Computed values

formula; space group; case; method; remark; result
monoclinic ZrO2; P21/c; Pt on Zr's site, charge +2, spin 1, about C1 symmetry, nucleus: O with 3 Zr at 2.05 to 2.20 Å, 2.76 Å from the atom with the most spin; PBEsol on HSE06 geometries; a lower, rearranged state exists; "isotropic ¹⁷O hyperfine constant A_iso -2.30 MHz; anisotropic ¹⁷O hyperfine coupling constant b (A∥ = a + 2b) -4.20 MHz; ∫(ρ↑ − ρ↓) dV over the atom's Voronoi cell 0.055 electrons"
Al(C2H5)3/RuAl(100) (Al-terminated) with 2.5 EtCp/nm² preadsorbed; -; A = 1.61 nm²; r2SCAN+rVV10//rev-vdW-DF2; "the same calculation in rev-vdW-DF2 missed its lab check on clean surfaces; the clean surface's cell may differ in width; it binds differently on the clean surface"; ΔΔE_ads vs. clean surface (positive = weaker binding) 1.01 eV
gas-phase reaction NiCl2(NCMe) → NiCl2 + MeCN; -; NCMe: acetonitrile; PBE0-D3(BJ); this method missed its lab check; reaction entropy at a temperature of 298 K and a pressure of 1 bar 111 J/(mol K)
interstitial B in the Cu(110) subsurface; -; B coverage of 1.8 atoms/nm², most favorable site 2.15 to 4.3 Å beneath the surface; RPBE on rescaled rev-vdW-DF2 geometries; the same calculation in rev-vdW-DF2 missed its lab check on pure metals; "solution energy of boron with respect to gaseous BH3 less 3/2 H2 (exothermic negative) 0.74 eV; energy relative to adsorbed B 0.37 eV"
bare W(110); -; "band of the W-O stretch of O bonded to Mo and three W (mixed with the Mo-O stretch of O bonded to Mo and three W; the 2nd highest in wavenumber of 3 such; 2 modes per cell) at the reacting site after the step MoO2Cl* → MoO2* + Cl* (earlier: MoO2Cl2 dissociates at its bond to Cl), 1.1 nm² cell"; GGA-PBEsol; "such values missed their lab check in r2SCAN+rVV10; other bonds also changed, which the equation doesn't show; the product may have lower forms"; intensity-weighted mean harmonic frequency 397 cm⁻¹
gas-phase dissociation Y(OH)(OiPr)2⁺ → Y(OiPr)2 + OH⁺; -; -; ωB97M-V//ωB97X-D3(BJ); not checked against measurements; fragmentation energy at 0 K 9.77 eV
4H-SiC; -; substitutional vanadium impurity at the silicon site adjacent to a substitutional gallium impurity at the silicon site, minimum-energy configuration at every charge state; DD-r2SCAN; not checked against measurements; "trap level E_t − E_v (0/-1) 1.71 eV; rate of change with pressure of E_T − E_V for the (0/-1) level 14 meV/GPa; pressure dependence of the (0/-1) level depth below E_C, d(E_C − E_T)/dP -11 meV/GPa"
clean Si0.5Ge0.5(100)-p(2×2) with buckled dimers; -; "surface Si atom (bonded to 2 Si and Ge, and to Cl of the adsorbate; 0.7 Å below the adsorbate-free surface's top heavy atom) beside intact adsorbed HfCl4, adsorbed at an areal density of 0.82/nm²"; HSE06 ΔSCF on r2SCAN+rVV10 geometries; "its lab check passed, but had no case like this; one random arrangement of the alloy"; "Si 2p3/2 core ionization energy (relative to the vacuum level of the surface with no adsorbate, calibrated using one experimental peak) 104.97 eV; Si 2p3/2 CLS relative to the substrate component 0.75 eV"
Ni adatom formation via Ni(CH3NC(CH3)NCH2)* → Ni* + CH3NC(CH3)NCH2* on the Al-terminated (10-11) face of Ni2Al3; -; -; rev-vdW-DF2; "this method missed its lab check; the saddle has no imaginary mode on a rigid slab"; activation energy from the adsorbed reactant 0.67 eV
hexagonal La2O3; P-3m1; substitutional nitrogen impurity at the oxygen site (NO), M_tot = 0 μ_B at q = +5, M_tot = 1 μ_B at q = +4; DD-r2SCAN; "an unsure charge correction; such barriers missed their lab check, and real ones can be far lower"; "electron capture barrier E_b (classical, CCD, initial charge state q = +5) 1.93 eV; nonradiative electron capture barrier in the Marcus approximation, charge state +5 before capture 1.73 eV"
PtAl2; Fm-3m; S trapped at a vacancy of Pt; r2SCAN+rVV10 on rescaled r2SCAN geometries; "not checked against measurements; the lowest interstitial has a host atom off its site, which may take a high barrier to reach; in the undisturbed crystal it would dissolve less, bind to vacancies much more strongly and perhaps move faster"; "log10 of the vacancy concentration per host atom required to trap 50% of the S at 100 °C -32.6; log10 of the vacancy concentration per host atom required to trap 50% of the S at 400 °C -18.1; log10 of the vacancy concentration per host atom required to trap 50% of the S at 800 °C -11.3"
pristine (111) facet of Rh; -; ordered monolayer of the phosphonic acid C8H19O3P (R-PO(OH)2 → RPO3H* + ½ H2, R = octyl), areal density 4.02 nm⁻², 1-molecule supercell; BEEF-vdW on rev-vdW-DF2 geometries; "this kind of calculation missed its lab check; such changes were mostly too negative"; Φ_coated − Φ_uncoated -1.43 eV